Calculated properties

A sheet of In3GaSe4 was studied in PET-OMat-S+D3(BJ) (machine-learned potential) (remark: doubtful: the cell and its end members may not have kept one structure), where its energy of mixing from InSe and GaSe as such sheets equals 8.429 meV/atom.
A sheet of InGaSe2 was studied in HSE (remark: doubtful: it includes the strain energy of another functional's geometry), where its energy of mixing from InSe and GaSe as such sheets equals 14.13 meV/atom.